First-principles data

| Crystal | Symmetry | Case | Method | Remark | Result |
|---|---|---|---|---|---|
| potassium calcium iridium oxide K₂Ca₂IrO₆ | C2/m | - | r2SCAN + spin-orbit coupling | - | local orbital moment on Ir with [0.46 0 1] as the spin quantisation axis -0.032 Bohr magnetons; Ir orbital magnetic moment (spin quantization axis along b) -0.019 Bohr magnetons |
| Hf2IrAu | P4/mmm | 193Ir Mössbauer spectrum | r²SCAN | - | iridium quadrupole splitting Δ -1.23 mm/s; principal EFG component V_zz at the Ir site -7.95 ×10²¹ V/m²; EFG asymmetry parameter η at the Ir site 0.00 |
| SrYAuTe2S | Cmcm | - | r2SCAN+rVV10 | - | principal EFG component V_zz at the Au site -2.82 ×10²¹ V/m²; EFG asymmetry parameter η at the Au site 0.08; modulus of the gold nuclear quadrupole coupling e²Qq/h 37.3 MHz; highest zero-field quadrupole resonance frequency of the Au nuclei 18.7 MHz |
| YIrAl11 | C2/m | 193Ir Mössbauer spectrum | r²SCAN | - | iridium quadrupole splitting Δ 0.81 mm/s; principal EFG component V_zz at the Ir site 5.21 ×10²¹ V/m²; EFG asymmetry parameter η at the Ir site 0.24 |
| LaHfTiIr₂ intermetallic | I4̄m2 | - | r²SCAN | - | modulus of the hafnium nuclear quadrupole coupling e²Qq/h 1812 MHz; highest zero-field quadrupole resonance frequency of the Hf nuclei 388 MHz |
| zinc-blende gallium monoarsenide | F4̄3m | Ta_Ga defect | HSE | - | (2+/+) level relative to the valence band maximum 0.14 eV; (2+/+) level's depth below the conduction band minimum 1.21 eV; (+/0) level relative to the valence band maximum 0.56 eV; (+/0) level's depth below the conduction band minimum 0.79 eV |
| ScInO3 | R-3 | interstitial In, in the growth that favours it most | r2SCAN with HSE06 band edges | further charges may be stable | defect formation energy at mid-gap 1.33 eV |
| SnSbO₄ | Cmmm | T = 600 K | r²SCAN | - | median mean free path of heat carriers 5.6 nm; median group velocity v_g of the heat carriers 3.2 km s⁻¹; median heat-carrier lifetime 1.8 ps |